{"formula": "OsSiS", "sg": "Pmn2₁, No. 31", "xc": "hybrid DFT (HSE06)", "calculated Eg (direct) [eV]": 1.81, "bandgap calculated with spin–orbit coupling (SOC) [eV]": 1.23, "density ρ [g/cm3]": 9.20, "E_compound − E_competing phases [meV atom⁻¹]": 105}
{"formula": "CdMgSi₂As₂P₂", "sg": "P1, No. 1", "xc": "DFT (r2SCAN)", "calculated Eg (direct) [eV]": 1.62}